Compound & Space group & Theory & Elastic constant C44 [GPa] & Poisson's ratio (Hill average) & Longitudinal speed of sound in a polycrystal [km/s] & Transverse speed of sound in a polycrystal [km/s] & Elastic Debye temperature [K] \\
\hline
Ru2IrCuAl2 & P4/mmm & SevenNet-0 (machine-learned potential) & 76.35 & 0.391 & 5.108 & 2.164 & 304.7 \\